## Hf(NMe2)4 adsorbed on GaN(10-10), with one F on each top Ga and one H on each top N, coverage 1.01 per nm², reacted: HfC8H25N4 (with H from the surface, on F)
r2SCAN+rVV10 results
remark: not checked against measurements; other products may be lower
reactive adsorption energy from the gas (negative if exothermic): -2.41 eV